Q: What does transition-state theory on ωB97M-V//r2SCAN+rVV10 give for isopropoxodimethylaluminium adsorbed on amorphous SiO₂ film surface with an areal OH density of 4.1/nm² (slab cell with a surface area of 1.45 nm²) (remark: not checked against measurements; one patch of a glass that a learned potential made; the reference surface relaxed to a lower form; the slab has a lower form)?
A: The Arrhenius activation energy of molecular desorption (250 °C) is 1.69 eV, the log10 of the rate constant of molecular desorption in s⁻¹ (150 °C) is 0.4, the log10 of the rate constant of molecular desorption in s⁻¹ (250 °C) is 4.2, the log10 of the rate constant of molecular desorption in s⁻¹ (350 °C) is 6.9 and the log10 of the rate constant of molecular desorption in s⁻¹ (450 °C) is 8.7.

Q: What does transition-state theory on rev-vdW-DF2//r2SCAN+rVV10 give for (benzene)(1,3-cyclohexadiene)ruthenium adsorbed on a full inhibitor layer of aniline (bound by aniline → C6H6N* + ½ H2; 1.9 per nm²) on clean (0001) facet of Ru (slab cell with a surface area of 1.57 nm²) (remark: not checked against measurements; with estimated vibrations)?
A: The Arrhenius activation energy of molecular desorption (250 °C) is 0.75 eV, the log10 of the rate constant of molecular desorption in s⁻¹ (150 °C) is 8.9, the log10 of the rate constant of molecular desorption in s⁻¹ (250 °C) is 10.7 and the log10 of the rate constant of molecular desorption in s⁻¹ (350 °C) is 11.8.